Computed values

compound	case	theory	remark	result
reaction Ir(MeCp)(cod)* → Ir(cod)* + (MeCp)* on Ir(211) precovered with 7.7 CO per nm²	1.82 nm² cell, cod: 1,5-cyclooctadiene	harmonic transition-state theory on rev-vdW-DF2	this method missed its lab check on clean surfaces' barriers; no saddle, and the path may rise further; may be too fast, as any rise to the separated fragments isn't counted	log10 of the forward rate constant in s⁻¹ at 200 °C 0.6; log10 of the forward rate constant in s⁻¹ at 300 °C 2.4; log10 of the forward rate constant in s⁻¹ at 400 °C 3.7; log10 of the reactive uptake coefficient at 300 °C, excluding site blocking by the layer -4.8
reaction Ru(cod)(CO)3* → Ru(cod)(CO)2* + CO* on Ru(0001) precovered with 7.5 NH per nm²	1.59 nm² cell, cod: 1,5-cyclooctadiene	harmonic transition-state theory on r²SCAN+rVV10//rev-vdW-DF2	the same calculation in rev-vdW-DF2 missed its lab check on clean surfaces' barriers; it may split as it lands; the layer has a lower arrangement that the search missed; may be too fast, as any rise to the separated fragments isn't counted	log10 of the forward rate constant in s⁻¹ at 200 °C 11.6; log10 of the forward rate constant in s⁻¹ at 300 °C 11.8; log10 of the forward rate constant in s⁻¹ at 400 °C 12.0
Zr–F bond cleavage in ZrF* on Al-terminated D0₂₃-ZrAl3(110)	-	harmonic transition-state theory on RPBE//rev-vdW-DF2	-	log10 of the forward rate constant in s⁻¹ at 200 °C -3.9; log10 of the forward rate constant in s⁻¹ at 300 °C -1.1; log10 of the forward rate constant in s⁻¹ at 400 °C 0.9; log10 kb (s⁻¹ per site, unit coverages) at 300 °C 7.1
splitting of Pt(CH3)(CO)* into co-products Pt(CO)* and CH3* on the (111) face of platinum	-	harmonic transition-state theory on optB88-vdW//rev-vdW-DF2	the same calculation in rev-vdW-DF2 missed its lab check on barriers	log10 of the forward rate constant in s⁻¹ at 200 °C 7.6; log10 of the forward rate constant in s⁻¹ at 300 °C 8.4; log10 of the forward rate constant in s⁻¹ at 400 °C 9.0; log10 kb (s⁻¹ per site, unit coverages) at 300 °C 7.1
SiH3N(CH3)2* dissociation to N(CH3)2* and SiH3* on the Si-terminated NbSi2(10-12) surface at a precoverage of 6.5 Br nm⁻²	cell cross-section 1.53 nm^2	harmonic transition-state theory on RPBE//rev-vdW-DF2	the surface itself rearranges; may be too fast, as any rise to the separated fragments isn't counted; the reactant is unbound in this method, so this means little	log10 of the forward rate constant in s⁻¹ at 200 °C -21.4; log10 of the forward rate constant in s⁻¹ at 300 °C -16.1; log10 of the forward rate constant in s⁻¹ at 400 °C -12.4
SiH2I2* → SiHI2* + H* on Ru/Si-terminated CsCl-type RuSi(110) with 7.2 Cl/nm² preadsorbed	cell cross-section 0.97 nm^2	harmonic transition-state theory on r²SCAN+rVV10//rev-vdW-DF2	the same calculation in rev-vdW-DF2 missed its lab check on clean surfaces' barriers; the layer rearranges into a higher form than its reference, and a lower one may exist; an adsorbed state may be short-lived; the surface itself rearranges	log10 of the forward rate constant in s⁻¹ at 200 °C 2.7; log10 of the forward rate constant in s⁻¹ at 300 °C 4.4; log10 of the forward rate constant in s⁻¹ at 400 °C 5.7
the reaction Ti(CH3)2Cp2* → Ti(CH2)(CH3)Cp2* + H* on Si-terminated C54-TiSi2(111) precovered with 5.5 I per nm²	1.82 nm² cell	harmonic transition-state theory on r²SCAN+rVV10//rev-vdW-DF2	the same calculation in rev-vdW-DF2 missed its lab check on clean surfaces' barriers; the surface itself rearranges; the layer rearranges into a higher form than its reference, and a lower one may exist; may be too fast, as any rise to the separated fragments isn't counted	log10 of the forward rate constant in s⁻¹ at 200 °C -1.1; log10 of the forward rate constant in s⁻¹ at 300 °C 1.2; log10 of the forward rate constant in s⁻¹ at 400 °C 2.7
elementary step SiH3CH3* → SiH2CH3* + H* on Mo3Si(110) (Si termination) with CO pre-adsorbed at 3.0 per nm²	cell cross-section 1.35 nm^2	harmonic transition-state theory on r²SCAN+rVV10//rev-vdW-DF2	the same calculation in rev-vdW-DF2 missed its lab check on clean surfaces' barriers	log10 of the forward rate constant in s⁻¹ at 200 °C 11.6; log10 of the forward rate constant in s⁻¹ at 300 °C 11.7; log10 of the forward rate constant in s⁻¹ at 400 °C 11.8; log10 kb (s⁻¹ per site, unit coverages) at 300 °C 10.1; log10 of the reactive uptake coefficient at 300 °C, excluding site blocking by the layer 0.0
SiH3Cl(a) → SiH3(a) + Cl(a) on Si-terminated t-WSi2(112) predosed to a coverage of 6.4 Br atoms/nm²	cell cross-section 1.24 nm^2	harmonic transition-state theory on r²SCAN+rVV10//rev-vdW-DF2	the same calculation in rev-vdW-DF2 missed its lab check on clean surfaces' barriers; the surface itself rearranges; the layer has a lower arrangement that the search missed; the layer rearranges into a higher form than its reference, and a lower one may exist	log10 of the forward rate constant in s⁻¹ at 200 °C -7.5; log10 of the forward rate constant in s⁻¹ at 300 °C -4.1; log10 of the forward rate constant in s⁻¹ at 400 °C -1.8
surface reaction Ru(OH)(ads) + H(ads) → Ru(ads) + H2O(ads) on RuAl(110), Al/Ru-terminated	-	harmonic transition-state theory on rev-vdW-DF2	this method missed its lab check on barriers; the saddle is only one stage's, and another may be higher; DFT didn't follow the whole path	log10 of the site-normalized forward rate constant in s⁻¹ at unit coverages, 200 °C -2.5; log10 of the site-normalized forward rate constant in s⁻¹ at unit coverages, 300 °C 0.0; log10 of the site-normalized forward rate constant in s⁻¹ at unit coverages, 400 °C 1.8; log10 kb (s⁻¹ per site, unit coverages) at 300 °C 9.5
reaction Ni(Me-amd)2* + H* → Ni(Me-amd)* + HMe-amd* on Al-terminated NiAl(100)	HMe-amd: N,N'-dimethylacetamidine, Me-amd: N,N'-dimethylacetamidinate	harmonic transition-state theory on r²SCAN+rVV10//rev-vdW-DF2	the same calculation in rev-vdW-DF2 missed its lab check on barriers; a lower path, on which other bonds change too, may exist; the barrier may be far too high, as the path may not begin at the reactant's lowest pose	log10 of the site-normalized forward rate constant in s⁻¹ at unit coverages, 200 °C -4.0; log10 of the site-normalized forward rate constant in s⁻¹ at unit coverages, 300 °C -1.1; log10 of the site-normalized forward rate constant in s⁻¹ at unit coverages, 400 °C 1.0; log10 kb (s⁻¹ per site, unit coverages) at 300 °C -3.8
reaction Cu(cod)* → Cu* + cod* on Al/Cu-terminated θ-CuAl2(101)	cod: 1,5-cyclooctadiene	harmonic transition-state theory on rev-vdW-DF2	this method missed its lab check on barriers; the saddle has no imaginary mode on a rigid slab; an earlier saddle may be higher	log10 of the forward rate constant in s⁻¹ at 200 °C 11.3; log10 of the forward rate constant in s⁻¹ at 300 °C 11.5; log10 of the forward rate constant in s⁻¹ at 400 °C 11.7; log10 kb (s⁻¹ per site, unit coverages) at 300 °C 11.4
reaction cyclo[CH2CH2CH2CHCHCH]* → chd* + H* on Si-terminated hexagonal MoSi2(10-11)	chd: 1,3-cyclohexadiene	harmonic transition-state theory on r²SCAN+rVV10//rev-vdW-DF2	the same calculation in rev-vdW-DF2 missed its lab check on barriers	log10 of the forward rate constant in s⁻¹ at 200 °C 4.2; log10 of the forward rate constant in s⁻¹ at 300 °C 5.6; log10 of the forward rate constant in s⁻¹ at 400 °C 6.5; log10 kb (s⁻¹ per site, unit coverages) at 300 °C 2.6
CH3CH(CH3)NH* → CH3CH(CH3)N* + H* on Al/Cu-terminated η2-CuAl(001) (axes b < c < a)	-	harmonic transition-state theory on r²SCAN+rVV10//rev-vdW-DF2	the same calculation in rev-vdW-DF2 missed its lab check on barriers	log10 of the forward rate constant in s⁻¹ at 200 °C -1.5; log10 of the forward rate constant in s⁻¹ at 300 °C 1.1; log10 of the forward rate constant in s⁻¹ at 400 °C 2.9; log10 kb (s⁻¹ per site, unit coverages) at 300 °C 5.7
SiF2CH3(a) → CH3(a) + SiF2(a), CoSi2(110), Co/Si termination	-	harmonic transition-state theory on r²SCAN+rVV10//rev-vdW-DF2	the same calculation in rev-vdW-DF2 missed its lab check on barriers	log10 of the forward rate constant in s⁻¹ at 200 °C 4.5; log10 of the forward rate constant in s⁻¹ at 300 °C 5.8; log10 of the forward rate constant in s⁻¹ at 400 °C 6.7; log10 kb (s⁻¹ per site, unit coverages) at 300 °C 8.0
the reaction MoCp2Cl2* → Mo(cyclo[CCHCHCHCH])CpCl2* + H* on Mo(110) precovered with 1.7 (Cp) per nm²	1.75 nm² cell	harmonic transition-state theory on optB88-vdW//rev-vdW-DF2	the same calculation in rev-vdW-DF2 missed its lab check on clean surfaces' barriers; an adsorbed state may be short-lived; the barrier may be too low, as DFT didn't follow the whole path; may be too fast, as any rise to the separated fragments isn't counted	log10 of the forward rate constant in s⁻¹ at 200 °C 10.3; log10 of the forward rate constant in s⁻¹ at 300 °C 10.7; log10 of the forward rate constant in s⁻¹ at 400 °C 11.1
HfH(NH2)Cl2* dissociation to HfH(NH2)Cl* + Cl* on the HfN(100) surface exposing both Hf and N	-	harmonic transition-state theory on optB88-vdW//rev-vdW-DF2	the same calculation in rev-vdW-DF2 missed its lab check on barriers	log10 of the forward rate constant in s⁻¹ at 200 °C 3.6; log10 of the forward rate constant in s⁻¹ at 300 °C 5.2; log10 of the forward rate constant in s⁻¹ at 400 °C 6.4; log10 kb (s⁻¹ per site, unit coverages) at 300 °C 10.3
decomposition of Si3H8* to SiH3SiH2SiH2* + H* over silicon-terminated TaSi2(10-12) with preadsorbed fluorine (15.7 atoms/nm²)	cell cross-section 1.53 nm^2	harmonic transition-state theory on optB88-vdW//rev-vdW-DF2	the same calculation in rev-vdW-DF2 missed its lab check on clean surfaces' barriers; the surface itself rearranges; the layer rearranges into a lower form than its reference; an adsorbed state may be short-lived; it may split as it lands; the layer has a lower arrangement that the search missed; counts from the reactant's rearranged layer; the search may have missed a lower arrangement of the layer; may include a further rebuilding of the surface	log10 of the forward rate constant in s⁻¹ at 200 °C 4.1; log10 of the forward rate constant in s⁻¹ at 300 °C 5.6; log10 of the forward rate constant in s⁻¹ at 400 °C 6.6
the reaction Rh(C2H4)2(acac)* → Rh(CH3C(O)CHC(CH2)O)(C2H4)2* + H* on Rh(111) precovered with 10.2 Si per nm²	1.57 nm² cell, acac: acetylacetonate	harmonic transition-state theory on optB88-vdW//rev-vdW-DF2	the same calculation in rev-vdW-DF2 missed its lab check on clean surfaces' barriers; the surface itself rearranges; a bond is so stretched that an adsorbate may be little more than its pieces; an adsorbed state may be short-lived; may be too fast, as any rise to the separated fragments isn't counted	log10 of the forward rate constant in s⁻¹ at 200 °C 2.3; log10 of the forward rate constant in s⁻¹ at 300 °C 4.1; log10 of the forward rate constant in s⁻¹ at 400 °C 5.5
reaction of adsorbed Ta(NH2)I3 with adsorbed H to form adsorbed Ta(NH2)I2 and HI on the N-terminated (10-11) surface of ε-TaN	-	harmonic transition-state theory on optB88-vdW//rev-vdW-DF2	the same calculation in rev-vdW-DF2 missed its lab check on barriers; the path's real top is probably higher; only an estimate, as no saddle converged	log10 of the site-normalized forward rate constant in s⁻¹ at unit coverages, 200 °C -9.2; log10 of the site-normalized forward rate constant in s⁻¹ at unit coverages, 300 °C -5.3; log10 of the site-normalized forward rate constant in s⁻¹ at unit coverages, 400 °C -2.6; log10 kb (s⁻¹ per site, unit coverages) at 300 °C 11.2
SiF3N(CH3)2* → N(CH3)2* + SiF3* on HfSi(210) (Si-term., b < c < a)	-	harmonic transition-state theory on RPBE//rev-vdW-DF2	DFT didn't follow the whole path; the reactant is unbound in this method, so this means little	log10 of the forward rate constant in s⁻¹ at 200 °C 6.5; log10 of the forward rate constant in s⁻¹ at 300 °C 7.6; log10 of the forward rate constant in s⁻¹ at 400 °C 8.3
dissociation of adsorbed HN(CH3)2 into adsorbed N(CH3)2 and H on Ni/Si-terminated NiSi(010) (b < a < c setting)	-	harmonic transition-state theory on r²SCAN+rVV10//rev-vdW-DF2	the same calculation in rev-vdW-DF2 missed its lab check on barriers	log10 of the forward rate constant in s⁻¹ at 200 °C 8.4; log10 of the forward rate constant in s⁻¹ at 300 °C 9.2; log10 of the forward rate constant in s⁻¹ at 400 °C 9.8; log10 kb (s⁻¹ per site, unit coverages) at 300 °C 5.7; log10 of the probability of reaction per surface impingement from the gas at 300 °C 0.0
the reaction SiH2Cl2* → SiH2Cl* + Cl* on Si-terminated NiSi2(111) precovered with 5.2 CH2CHCH2 per nm²	1.15 nm² cell	harmonic transition-state theory on r²SCAN+rVV10//rev-vdW-DF2	the same calculation in rev-vdW-DF2 missed its lab check on clean surfaces' barriers; the surface itself rearranges; the layer has a lower arrangement that the search missed; the layer rearranges into a higher form than its reference, and a lower one may exist; the search may have missed a lower arrangement of the layer; the barrier may be too low, as DFT didn't follow the whole path	log10 of the forward rate constant in s⁻¹ at 200 °C -3.4; log10 of the forward rate constant in s⁻¹ at 300 °C -0.5; log10 of the forward rate constant in s⁻¹ at 400 °C 1.5; log10 kb (s⁻¹ per site, unit coverages) at 300 °C -5.3
reaction Ni(tmeda)Cl2* → Ni(CH3N(CH2)CH2CH2N(CH3)CH3)Cl2* + H* on Al-terminated Ni2Al3(10-11)	tmeda: tetramethylethylenediamine	harmonic transition-state theory on RPBE//rev-vdW-DF2	may be bound too weakly, as this method favours another spin; it probably has a faster way to split	log10 of the forward rate constant in s⁻¹ at 200 °C -1.3; log10 of the forward rate constant in s⁻¹ at 300 °C 1.2; log10 of the forward rate constant in s⁻¹ at 400 °C 2.9; log10 kb (s⁻¹ per site, unit coverages) at 300 °C -1.4; log10 of the probability of reaction per surface impingement from the gas at 300 °C 0.0